DFT results

We ran vdW-DF2 on triclinic TaNbW2Mo8 (P-1) and found that its energy of formation is -0.1 eV/atom.
We ran WC on tetragonal Y2TiNbGe2 (P-4m2) (remark: doubtful: it includes the strain energy of another functional's geometry) and found that its energy of formation is -0.7 eV/atom.
When BaSrCuGa (R3m) is calculated with r²SCAN+rVV10, the energy of formation is -0.2 eV/atom.
When rhombohedral K2RbYI6 (R3) is calculated with PET-MAD-S 1.6 (machine-learned potential), the energy of formation is -1.8 eV/atom.
When monoclinic Nb6Al2InC3 (Cm) is calculated with PBEsol, the energy of formation is -0.6 eV/atom.
When rhombohedral Al4P3Sb (R3m) is calculated with r²SCAN-L, the energy of formation is -0.6 eV/atom.
We ran PBEsol on monoclinic Al5P3As2 (Cm) and found that its energy of formation is -0.5 eV/atom.
We ran MS-B86bl on tetragonal RbKS (P42/mmc) and found that its energy of formation is -1.0 eV/atom.
When rhombohedral Al3GaS3Se3 (R3) is calculated with PBEsol, the energy of formation is -0.8 eV/atom.
When YZr3N4 (Pm-3m) is calculated with OFR2, the energy of formation is -2.0 eV/atom.
We ran PET-MAD-S 1.6 (machine-learned potential) on AlSc2Zr (P4/mmm) and found that its energy of formation is -0.3 eV/atom.
When orthorhombic Ta2NbRuN4 (Pmm2) is calculated with PET-OMat-S (machine-learned potential), the energy of formation is -0.7 eV/atom.